Task: estimate the MACE-MPA-0 (machine-learned potential) result for Mo substituting for W in Co2WSi3 [P-4m2] (1 in 4).
Answer: substitution energy -0.23 eV

Q: What does vdW-DF2 give for a neutral Sr vacancy defect (Vac_Sr) in NaSr3TaO6 [R-3c, #167] (pure-element reservoirs, 44-atom supercell) (remark: doubtful: it includes the strain energy of another functional's geometry)?
A: The formation energy is 8.72 eV.

Task: estimate the HSE06 hybrid DFT result for a slab cut parallel to the (101) plane of ScAgAs2 (≈11-Å-thick layer with the outermost Ag substituted by Li, indices in the ordered crystal's lattice basis).
Answer: density of states within about 0.2 eV of the Fermi level 0.302 states/eV per atom

Task: estimate the DFT (PBEsol) result for the (100) surface of KAu3Sn3 [Pmmn] (9.3 Å film).
Answer: surface energy 0.56 J/m²

Q: What does DFT (PBEsol) give for a Mg-for-Cu substitution (Mg_Cu) in CuHg2GaTe4 [I-4, #82] (substitution level 1/5) (remark: doubtful)?
A: The substitution energy is -0.96 eV.

Q: What does r2SCAN meta-GGA give for the (001) surface of Ba2ScO4 [I4/mmm] (13.2 Å film)?
A: The mean distance to the nearest neighbour is 2.268 Å, the distance between the film's outermost nuclei is 10.86 Å and the shortest distance between two atoms is 2.081 Å.

Q: What does HSE06 hybrid DFT give for the (10-10) facet of CoNi2Cu2 [P-3m1, #164] (8.6 Å slab) (remark: doubtful: the cells may be in different spin or electronic states, so their differences needn't come from the stated change)?
A: The magnetic moment is 0.73 μB per atom.

Task: estimate the HSE06 hybrid DFT result for LuSc3H4O4Se4 [Cm].
Answer: mean distance from Lu to its 3 nearest neighbours 2.305 Å and mean distance from Sc to its 3 nearest neighbours 2.209 Å

Task: estimate the DFT (PBEsol) result for the (11-20) surface of KIrS2 [P-3m1] (3.7 Å film).
Answer: ionization energy 3.30 eV

Q: What does r2SCAN meta-GGA give for a Sb-for-Se substitution (Sb_Se) (site 2 of 3) in Y3CuSiSe7 [P6_3, #173] (substitution level 1/14)?
A: The lattice constant a is 10.39 Å, the lattice constant c is 6.037 Å, the mean distance from the doped site to its nearest neighbour is 2.501 Å and the change in volume per atom is 1.545 %.

Task: estimate the vdW-DF-cx result for Ba2SrCaTi4O12 [I4mm, #107] (remark: doubtful).
Answer: electron effective mass 0.58 electron masses

Q: What does MEAM (force field) give for V4Pt [R-3m, #166]?
A: The bulk modulus is 176 GPa.

As measured, AlN (wurtzite, P63mc) has a bulk modulus of 209 GPa (ultrasonics).
Q: What does HSE06 hybrid DFT give for cubic AlN [F-43m, #216]?
A: The bulk modulus is 212 GPa.

Q: What does DFT (PBEsol) give for a Mo-for-Ni substitution (Mo_Ni) in δ-Al3Ni2 [P-3m1, #164] (substitution level 1/12)?
A: The substitution energy is 3.06 eV.

Task: estimate the MACE-MPA-0 (machine-learned potential) result for Sc2Zr2Fe2SiGe3 [Cm, #8].
Answer: formation energy -0.73 eV per atom

Q: What does HSE06 hybrid DFT give for Ta8Pd [I4/mmm, #139]?
A: The formation energy is -0.13 eV per atom.